Computed values

| compound | symmetry | functional | remark | result | observed |
|---|---|---|---|---|---|
| cubic metallic rhodium | Fm-3m, cubic | GGA-PBEsol | - | Γ-point frequency of the computational cell's topmost phonon branch 237.9 cm-1; Poisson's ratio (Voigt–Reuss–Hill average) 0.255; longitudinal wave velocity of the polycrystalline aggregate 6.479 km/s; polycrystalline shear wave velocity 3.717 km/s; Debye temperature Θ_D from the average sound velocity 515.8 K | Poisson's ratio = 0.26 (fcc, 293 K), longitudinal speed of sound = 6190 m/s (fcc, 293 K), transverse speed of sound = 3470 m/s, or 3.47 km/s, Debye temperature = 480 K (fcc) |
| rock-salt SrSe | Fm-3m | GGA-PBEsol | - | Γ-point frequency of the computational cell's topmost phonon branch 149.0 cm-1 | - |
| tetragonal Al2AsP | P-4m2, tetragonal | GGA-PBEsol | - | Γ-point frequency of the computational cell's topmost phonon branch 412.9 cm-1; formation energy referenced to the F-43m phases of AlP and AlAs 6.868 meV/atom | - |
| tetragonal BaCdF4 | P4/mmm, tetragonal | GGA-PBEsol | - | Γ-point frequency of the computational cell's topmost phonon branch 371.1 cm-1 | - |
| cubic Na7LiO4 | P-43m, cubic | GGA-PBEsol | - | Γ-point frequency of the computational cell's topmost phonon branch 378.2 cm-1 | - |
| purple plague (AuAl2) | Fm-3m | GGA-PBEsol | - | Γ-point frequency of the computational cell's topmost phonon branch 303.0 cm-1; Poisson's ratio (Voigt–Reuss–Hill average) 0.343; longitudinal wave velocity of the polycrystalline aggregate 4.677 km/s; polycrystalline shear wave velocity 2.284 km/s; Debye temperature Θ_D from the average sound velocity 291.4 K | Debye temperature = 297 K (CaF2 type, calorimetric, from 1.4-4.2 K heat capacity, low-temperature calorimetry) |
| w-boron nitride | - | GGA-PBEsol | - | Γ-point frequency of the computational cell's topmost phonon branch 1118 cm-1 | - |
| cubic Na4I3Cl | Pm-3m, cubic | GGA-PBEsol | doubtful | Γ-point frequency of the computational cell's topmost phonon branch 155.3 cm-1 | - |